Compound	Symmetry	Theory	Shear modulus of elasticity [GPa]	Young's modulus [GPa]
MgPd4Be3	P4/mmm	r2SCAN	77	199
YHTe	P-6m2	r2SCAN+rVV10	57	137
weissbergite (TlSbS2)	P-1	r2SCAN	9	23
LaZnSbO	P4/nmm	r2SCAN	27	72